Calculated properties

1. Hf5CuSn3 [P63/mcm]: PBEsol volumetric mass density 12.16 g/cm^3, E_hull (compound itself excluded from the hull) -13 meV atom⁻¹, DOS at the Fermi level 0.77 per eV per atom
2. L21 Co2MnSi: r2SCAN volumetric mass density 7.67 g/cm^3, E_hull (compound itself excluded from the hull) -123 meV atom⁻¹, cohesive energy Ec 4.81 eV per atom, DOS at the Fermi level 0.28 per eV per atom
3. Li3FeSi2O7 [P2_1]: r2SCAN volumetric mass density 2.83 g/cm^3, E_hull (compound itself excluded from the hull) 78 meV atom⁻¹, cohesive energy Ec 5.46 eV per atom
4. V4Zn5 [I4/mmm]: r2SCAN volumetric mass density 7.13 g/cm^3, E_hull (compound itself excluded from the hull) 17 meV atom⁻¹, cohesive energy Ec 2.98 eV per atom, DOS at the Fermi level 0.55 per eV per atom
5. Ti3Ir3Al2 [P4/mmm]: PBEsol volumetric mass density 10.98 g/cm^3, E_hull (compound itself excluded from the hull) 93 meV atom⁻¹, DOS at the Fermi level 0.61 per eV per atom
6. monoclinic CuMnO2: r²SCAN+U volumetric mass density 5.39 g/cm^3, E_hull (compound itself excluded from the hull) -27 meV atom⁻¹; vs measured: density = 5.46 g/cm³ (crednerite, calculated from X-ray cell)
7. NdFe2Ge2 [I4/mmm]: r2SCAN volumetric mass density 7.59 g/cm^3, E_hull (compound itself excluded from the hull) 6 meV atom⁻¹, DOS at the Fermi level 0.42 per eV per atom
8. Sc2(CN2)3 [R-3c]: r2SCAN volumetric mass density 2.35 g/cm^3, E_hull (compound itself excluded from the hull) -66 meV atom⁻¹, cohesive energy Ec 6.29 eV per atom
9. cubic perovskite RbCaF3: r2SCAN volumetric mass density 3.44 g/cm^3, E_hull (compound itself excluded from the hull) -7 meV atom⁻¹, cohesive energy Ec 4.81 eV per atom; vs measured: density = 3.429 g/cm³ (cubic perovskite, 298 K, X-ray density)
10. SrAgF4 [I4/mcm]: r2SCAN volumetric mass density 4.89 g/cm^3, E_hull (compound itself excluded from the hull) -10 meV atom⁻¹, cohesive energy Ec 4.15 eV per atom
11. YSc(PO4)2 [I-4m2]: r2SCAN volumetric mass density 3.98 g/cm^3, E_hull (compound itself excluded from the hull) 21 meV atom⁻¹, cohesive energy Ec 6.35 eV per atom
12. GdY3V4O16 [C222]: r2SCAN volumetric mass density 4.56 g/cm^3, E_hull (compound itself excluded from the hull) 1 meV atom⁻¹, cohesive energy Ec 6.64 eV per atom
13. NaCaPO4 [Cmcm]: r2SCAN volumetric mass density 2.99 g/cm^3, E_hull (compound itself excluded from the hull) 11 meV atom⁻¹, cohesive energy Ec 5.42 eV per atom; vs measured: NaCaPO4 (buchwaldite): density = 3.21 g/cm³
14. FeCo4 [I4/m]: r2SCAN volumetric mass density 8.70 g/cm^3, E_hull (compound itself excluded from the hull) 7 meV atom⁻¹, cohesive energy Ec 4.80 eV per atom, DOS at the Fermi level 0.73 per eV per atom
15. Y2Ni4GeP3 [P4mm]: r2SCAN volumetric mass density 6.67 g/cm^3, E_hull (compound itself excluded from the hull) 20 meV atom⁻¹, cohesive energy Ec 5.09 eV per atom, DOS at the Fermi level 0.35 per eV per atom
16. K2V3O8 [P4bm]: r²SCAN+U volumetric mass density 2.87 g/cm^3, E_hull (compound itself excluded from the hull) -16 meV atom⁻¹
17. spinel CoMn2O4: r²SCAN+U volumetric mass density 5.07 g/cm^3, E_hull (compound itself excluded from the hull) -28 meV atom⁻¹
18. Ba2InRuO6 [P-3m1]: r2SCAN volumetric mass density 6.76 g/cm^3, E_hull (compound itself excluded from the hull) 29 meV atom⁻¹, cohesive energy Ec 5.15 eV per atom
19. YPtCu [Pnma]: r2SCAN volumetric mass density 10.33 g/cm^3, E_hull (compound itself excluded from the hull) 29 meV atom⁻¹, cohesive energy Ec 5.44 eV per atom, DOS at the Fermi level 0.47 per eV per atom
20. beta-MnB: r2SCAN volumetric mass density 6.56 g/cm^3, E_hull (compound itself excluded from the hull) -81 meV atom⁻¹, cohesive energy Ec 5.18 eV per atom, DOS at the Fermi level 0.19 per eV per atom; vs measured: density = 6.2 g/cm³ (288 K)
21. Zr2S3 [P2_1/m]: r2SCAN volumetric mass density 4.49 g/cm^3, E_hull (compound itself excluded from the hull) -14 meV atom⁻¹, cohesive energy Ec 5.92 eV per atom, DOS at the Fermi level 0.31 per eV per atom; vs measured: Zr2S3 (phase not stated): density = 4.29 g/cm³
22. Ca3SiBr2 [C2/m]: r2SCAN volumetric mass density 2.90 g/cm^3, E_hull (compound itself excluded from the hull) 32 meV atom⁻¹, cohesive energy Ec 3.67 eV per atom
23. CaVO2 [R-3m]: r²SCAN+U+rVV10 volumetric mass density 4.45 g/cm^3, E_hull (compound itself excluded from the hull) 21 meV atom⁻¹
24. Sc3Sn [P63/mmc]: r2SCAN volumetric mass density 4.62 g/cm^3, E_hull (compound itself excluded from the hull) -8 meV atom⁻¹, cohesive energy Ec 4.33 eV per atom, DOS at the Fermi level 0.48 per eV per atom